First-principles data

1. the gas-phase protolysis TiCl4 + (CH3)2NNH2 → Ti(CH3N(CH3)NH)Cl3 + HCl: PW6B95-D3(BJ)//ωB97X-D3(BJ) (remark: the same calculation in ωB97M-V missed its lab check on activation energies) enthalpy of the singlet transition state relative to the separated reactants at 298 K 9.9 kJ/mol
2. gas-phase ion-pair formation e⁻ + GaMe(OAc) → GaMe⁺ + OAc⁻ + e⁻: PBE0-D3(BJ)//ωB97X-D3(BJ) (remark: not checked against measurements) thermodynamic threshold (T = 0 K) 7.71 eV